DFT-LDA run on germanium(II) selenide, 2D sheet finished: calculated minimum vertical band gap = 1.102 eV
r2SCAN meta-GGA run on scandium orthoaluminate [#167], at 20 gigapascals finished: calculated minimum vertical band gap = 4.649 eV
HSE06@PBE run on ZnCl2 [P42/mnm] finished: calculated minimum vertical band gap = 4.345 eV
DFT (PBE) run on Ge2 Hf1 O8 Si1 [#25] finished: calculated minimum vertical band gap = 2.607 eV